When NaLaTi₂O₆ (No. 123) (+2% (110) biaxial strain) is calculated with GGA-PBE, the strain energy per atom is 9.262 meV per atom and the ⟨σ_∥⟩ (tension positive) is 6.316 GPa.

We ran GGA-PBEsol on a freestanding sheet of In₃GaSe₃S (both in-plane lattice constants changed by -0.75%) and found that its strain energy per atom is 0.903 meV per atom and its average in-plane stress (tensile positive) is -0.598 N/m.

When Co₂Ni₂GeSi₃ (No. 6) (-1.5% (001) biaxial strain) is calculated with SevenNet-0 (machine-learned potential), the strain energy per atom is 2.848 meV per atom and the ⟨σ_∥⟩ (tension positive) is -2.440 GPa.

We ran GGA-PBE on SiO₂ (No. 46) (ε_[100] = +2%, uniaxial) and found that its theoretical band-gap energy is 5.66 eV. In experiments on unstrained SiO2 (amorphous, fused silica), the band gap is 9.0 eV (298 K).